Sr2Se3 in I41md by PBEsol → cell volume per atom 27.0 Å³ per atom
ZrGaSe in P4/nmm by WC → DOS within ~0.2 eV of E_F 0.505 states/eV per atom